| Crystal | Space group | Functional | Result |
|---|---|---|---|
| Ra₂NiO₆H₆ | P2₁/c, No. 14 | r2SCAN+U | average Bader volume of Ra 25.8 Å³; average Bader volume of Ni 9.3 Å³; average Bader volume of O 14.8 Å³; average Bader volume of H 2.3 Å³ |
| K2Ga2As2O | C2/m | r2SCAN | average Bader volume of K 20.7 Å³; average Bader volume of Ga 14.7 Å³; average Bader volume of As 35.5 Å³; average Bader volume of O 16.9 Å³ |
| half-Heusler PbAuGd | - | r2SCAN | average Bader volume of Gd 19.3 Å³; average Bader volume of Au 28.8 Å³; average Bader volume of Pb 31.9 Å³ |
| Cu₂Pt₅Fe | I4/mmm, No. 139 | r2SCAN | average Bader volume of Fe 9.4 Å³; average Bader volume of Pt 16.5 Å³; average Bader volume of Cu 10.2 Å³ |
| C₁₃H₉Cu₂N₃O₄ | Pc, No. 7 | r2SCAN+rVV10 | average Bader volume of Cu 16.4 Å³; average Bader volume of C 9.6 Å³; average Bader volume of O 15.8 Å³; average Bader volume of N 14.9 Å³; average Bader volume of H 5.2 Å³ |
| CuRh₂Cr | P4/mmm, No. 123 | r2SCAN | average Bader volume of Cr 9.8 Å³; average Bader volume of Rh 15.8 Å³; average Bader volume of Cu 11.0 Å³ |
| AuRh₈B₅ | C2/m, No. 12 | r2SCAN | average Bader volume of Rh 14.5 Å³; average Bader volume of Au 19.3 Å³; average Bader volume of B 6.2 Å³ |
| Zr2BrCl3 | P-6m2 | r2SCAN+rVV10 | average Bader volume of Zr 15.9 Å³; average Bader volume of Br 27.7 Å³; average Bader volume of Cl 24.8 Å³ |
| Na₃CmV₂O₈ | P2₁/c, No. 14 | r2SCAN | average Bader volume of Na 8.8 Å³; mean atomic basin volume of curium from Bader analysis 17.5 Å³; average Bader volume of V 7.5 Å³; average Bader volume of O 17.2 Å³ |
| KCu₄As₃O₁₂ | C2/c, No. 15 | r2SCAN+U | average Bader volume of K 16.7 Å³; average Bader volume of Cu 10.6 Å³; average Bader volume of As 7.6 Å³; average Bader volume of O 13.8 Å³ |
| In₂MgLa₃ | P4/mmm, No. 123 | r2SCAN | average Bader volume of La 28.2 Å³; average Bader volume of Mg 29.1 Å³; average Bader volume of In 37.2 Å³ |
| TaHf₂N₄ | Fd3̄m, No. 227 | r2SCAN | average Bader volume of Hf 10.6 Å³; average Bader volume of Ta 12.4 Å³; average Bader volume of N 13.9 Å³ |
| Ca₂Ag₂RbF₇ | C2/m, No. 12 | r2SCAN | average Bader volume of Rb 26.6 Å³; average Bader volume of Ag 19.1 Å³; average Bader volume of Ca 11.5 Å³; average Bader volume of F 15.8 Å³ |
| Ga₂Zn₂MgSr | P3̄m1, No. 164 | r2SCAN | average Bader volume of Sr 20.3 Å³; average Bader volume of Mg 6.4 Å³; average Bader volume of Zn 22.3 Å³; average Bader volume of Ga 26.2 Å³ |
| Cu₂O₅Se | C2/m, No. 12 | r2SCAN+U | average Bader volume of Cu 10.1 Å³; average Bader volume of Se 8.2 Å³; average Bader volume of O 14.4 Å³ |
| V₅Se₂S₆ | C2/m, No. 12 | r2SCAN | average Bader volume of V 9.6 Å³; average Bader volume of Se 25.2 Å³; average Bader volume of S 23.1 Å³ |
| TiCrTlCl₆ | C2/c, No. 15 | r2SCAN+U+rVV10 | average Bader volume of Tl 32.6 Å³; average Bader volume of Cr 11.6 Å³; average Bader volume of Ti 9.6 Å³; average Bader volume of Cl 30.8 Å³ |
| WTi₂C₃ | C2/m, No. 12 | r2SCAN | average Bader volume of Ti 7.7 Å³; average Bader volume of W 11.1 Å³; average Bader volume of C 11.4 Å³ |
| Co₄V₃B₇ | Cmcm, No. 63 | r2SCAN | average Bader volume of V 8.4 Å³; average Bader volume of Co 9.8 Å³; average Bader volume of B 7.6 Å³ |
| Na2CeTiS4 | P2/m | r2SCAN | average Bader volume of Na 9.3 Å³; average Bader volume of Ce 19.3 Å³; average Bader volume of Ti 10.8 Å³; average Bader volume of S 31.4 Å³ |
| Cu₅MgGe₂ | P4/mmm, No. 123 | r2SCAN | average Bader volume of Mg 5.3 Å³; average Bader volume of Cu 13.1 Å³; average Bader volume of Ge 17.8 Å³ |
| RuFe₂Sr₃O₉ | P3̄m1, No. 164 | r2SCAN+U | average Bader volume of Sr 15.5 Å³; average Bader volume of Fe 6.9 Å³; average Bader volume of Ru 9.3 Å³; average Bader volume of O 12.1 Å³ |
| Mg3CuAu12 | P4/mmm | r2SCAN | average Bader volume of Mg 5.6 Å³; average Bader volume of Cu 11.7 Å³; average Bader volume of Au 20.3 Å³ |
| Pd₉TaZr₂ | P4/mmm, No. 123 | r2SCAN | average Bader volume of Zr 12.5 Å³; average Bader volume of Ta 13.4 Å³; average Bader volume of Pd 16.7 Å³ |